Computed values

Calculations on the protonolysis reaction ZrCl4(g) + CH3CH2OH(g) → Zr(CH3CH2O)Cl3(g) + HCl(g) with PW6B95-D3(BJ)//ωB97X-D3(BJ) (remark: the same calculation in ωB97M-V missed its lab check on transition metals' reaction enthalpies) yield a ΔrH(298 K) of -8.0 kJ mol⁻¹.

With r2SCAN ΔSCF on r2SCAN+rVV10 geometries, we obtain for an O atom (bonded to 3 Cu of the surface; one of 2 alike) of the adsorbed product of the step O2 → O* + O* (O2 dissociates at its O-O bond) on bare (111)-oriented copper surface (at a coverage of 1.14/nm²) (remark: the product may have lower forms) a BE(O 1s) relative to the Fermi edge with single-line experimental calibration of 528.99 eV.

Calculations on Au on In's site in InAlP2 (P-4m2) (with the pure elements as reservoirs) with HSE06 (remark: not checked against measurements) yield a formation energy (EF = Eg/2) of 1.96 eV, a thermodynamically stable charge state at EF = E_VBM + Eg/2 of -1 e, a formation energy in the +1 charge state with the Fermi level at the valence band maximum of 2.24 eV, a formation energy in the 0 charge state with the Fermi level at the valence band maximum of 2.47 eV, a formation energy in the -1 charge state with the Fermi level at the valence band maximum of 3.09 eV and a formation energy in the -2 charge state with the Fermi level at the valence band maximum of 4.32 eV.

With r2SCAN, we obtain for a nearest-neighbor Cl(O)–Y(Al) pair in corundum (Al2O3) (lowest-energy configuration for each charge state) (remark: the supercell may bias an open shell's anisotropy; not checked against measurements) a minimum principal component of the elastic dipole tensor, charge state +2, Fermi level at the valence band maximum (positive for expansion) of 31.3 eV, an intermediate principal value of the force dipole tensor (elastic dipole, positive for dilation of the crystal) in the +2 charge state, EF at the valence band top of 37.8 eV and a largest elastic dipole eigenvalue at charge +2, Fermi energy at the valence-band maximum (positive if the lattice expands) of 49.7 eV.

With r2SCAN, we obtain for a nearest-neighbor Y(Zr)–V(O) pair in ordered Hf0.5Zr0.5O2 (No. 7) (at an O site coordinated by 1 Hf and 2 Zr (mean distance 2.11 Å), magnetic moment 1 μB in charge state -2 and 0 μB in charge state -3) (remark: one charge is never the lowest (negative U); the pair isn't bound at some charges; the host also self-traps holes; such values missed their lab check) an emission FWHM at 0 K for hole capture in charge state -3 of 0.43 eV.

With r2SCAN, we obtain for a Zn atom (bonded to 4 O; to 5 O without the defect; 2.40 Å from the defect) at an O vacancy (charge +2; the missing O was bonded to 1 In and 3 Zn; nearest metals Zn at 1.9 Å, Zn at 2.4 Å, Zn at 2.4 Å, In at 2.6 Å and Zn at 3.1 Å) in amorphous In-Ga-Zn oxide (In:Ga:Zn = 2:1:2) (remark: such values missed their lab check; a learned potential made the glass) an electric quadrupole interaction constant C_Q(⁶⁷Zn) of -18.6 MHz and an electric field gradient asymmetry parameter of 0.83.

Calculations on an O atom (bonded to 3 Ga; 3.64 Å from the defect) at an O vacancy with one H 3.9 Å away (charge -1; as H on metal; the missing O was bonded to 1 In, 2 Ga and 1 Zn; the metals nearest to the vacant site are Zn at 1.5 Å, Ga at 1.8 Å, Ga at 2.1 Å, Zn at 2.6 Å and In at 3.6 Å) in amorphous In-Ga-Zn oxide (In:Ga:Zn = 2:3:1) with r2SCAN (remark: such values missed their lab check; a learned potential made the glass; metals trap two of the electrons, and in HSE06 such forms are almost never as stable as charge +1) yield a ¹⁷O C_Q of 5.04 MHz and an electric field gradient asymmetry parameter of 0.88.

Calculations on the gas-phase dissociative ionization e⁻ + GeHEt3 → GeEt3 + H⁺ + 2 e⁻ with CCSD(T)//ωB97X-D3(BJ) (remark: not checked against measurements) yield a thermodynamic threshold (T = 0 K) of 17.26 eV.